a free-standing Hf$_{0.5}$Zr$_{0.5}$O$_{2}$ slab (parent phase: monoclinic P21/c, orientation: (111), cation layers: 6) (plane-by-plane Hf–Zr alternation, no passivation, Y_Hf ×2 and V_O ×1 per 49 Å², dopants in the second cation plane) was studied in r2SCAN+rVV10 (remark: not checked against measurements), where its E$_{sol}$ (from bixbyite Y$_{2}$O$_{3}$, releasing m-HfO$_{2}$) equals 0.106 eV per Y and its change in vacuum-level offset upon doping (face nearer the dopants minus far face) equals -0.80 eV.